The (001) surface of AlNiCa2O5 [Ima2] was studied in DFT (r2SCAN), where its surface energy σ equals 1.58 J m-2.

The (021) surface of arsenic trichloride [P2_12_12_1] was studied in r2SCAN+rVV10, where its surface energy σ equals 0.12 J m-2.

The (40-3) surface of TeBr [C2/m] was studied in r2SCAN+rVV10, where its surface energy σ equals 0.18 J m-2.

The (210) surface of Ni2GeP [Pbcm] (non-spin-polarized) was studied in DFT (r2SCAN), where its surface energy σ equals 1.30 J m-2.

The (121) surface of perovskite dysprosium orthogallate was studied in r2SCAN+U, where its surface energy σ equals 1.46 J m-2.

The (10-11) surface of MnGe [P63/mmc] was studied in DFT (r2SCAN), where its surface energy σ equals 1.28 J m-2.

The (111) surface of Al2Mn3B2 [Cmmm] was studied in DFT (r2SCAN), where its surface energy σ equals 1.83 J m-2.

Within DFT (r2SCAN), the (001) surface of Fe3Au [P4/mmm] is found to have a surface energy σ of 1.62 J m-2.

Within r2SCAN+rVV10, the (100) surface of BaSeF [Cmce] is found to have a surface energy σ of 0.59 J m-2.

Within DFT (r2SCAN), the (102) surface of CaLiH [P4/nmm] is found to have a surface energy σ of 0.48 J m-2.

Within DFT (r2SCAN), the (11-21) surface of Pt2CaSi [P6_222] is found to have a surface energy σ of 1.34 J m-2.

The (201) surface of TeSe2 [C2] was studied in r2SCAN+rVV10, where its surface energy σ equals 0.28 J m-2.

Within DFT (r2SCAN), the (210) surface of ordered BeGeAs1.5P0.5 [C2] is found to have a surface energy σ of 1.02 J m-2.

The (010) surface of Sc5Co [Cmcm] was studied in DFT (r2SCAN), where its surface energy σ equals 1.19 J m-2.

The (12-31) surface of C6O3N6 [P63/m] was studied in r2SCAN+D4, where its surface energy σ equals 0.11 J m-2.

Within DFT (r2SCAN), the (111) surface of ThRu2 [Fd-3m] is found to have a surface energy σ of 1.83 J m-2.